Task: estimate the RPBE//r²SCAN+rVV10 result for the reaction Hf(CH3COO)3* + F* + CH3COOH(g) → Hf(CH3COO)4* + HF(g) at a top Hf atom (originally bonded to 6 F; already out on the surface, 6.3 Å from its lattice site) on fluorinated (-111) surface of monoclinic HfO2 with 18.3 F atoms per nm² (restructured surface, 1.31 nm² supercell) (remark: not checked against measurements; crowded by its periodic images; includes a rearrangement of the surface; the surface has many rebuilt forms, and lower ones may exist; the surface is metastable, as it has a lower form).
Answer: energy of reaction for ligand uptake 0.69 eV

Task: estimate the HISS result for a Re substitutional on Al in alpha-aluminum(III) oxide (R-3c) (spin state with total moment 1 μB for defect charge -1 and 0 μB for defect charge -2) (remark: such values missed their lab check).
Answer: ΔE_rel at q = -1, initial geometry q = -2 1.24 eV, Huang–Rhys factor S for relaxation in charge state -1 from the geometry of charge state -2 20, energy of the effective phonon mode at charge -1, 1D configuration coordinate for the -1/-2 transition 53 meV, ΔE_rel at q = -2, initial geometry q = -1 1.24 eV, Huang–Rhys factor S for relaxation in charge state -2 from the geometry of charge state -1 20 and energy of the effective phonon mode at charge -2, 1D configuration coordinate for the -1/-2 transition 52 meV

Task: estimate the PBEsol on HSE06 geometries result for an Ag substitutional on Mg in rock-salt magnesium monoxide (charge +1, spin 1, about Oh symmetry, nucleus: Mg with 6 O at 2.08 to 2.13 Å, 3.01 Å from the atom with the most spin, mean of 12 alike).
Answer: Voronoi spin population of the atom -0.002 electrons

Task: estimate the rev-vdW-DF2 result for the Si-terminated Mo3Si(110) slab with Ir substituted at one Si site 3.2 Å below the surface (remark: this method missed its lab check on pure metals).
Answer: reaction energy ΔE for host + Ir(s) → Ir-substituted host + Si(s) 0.98 eV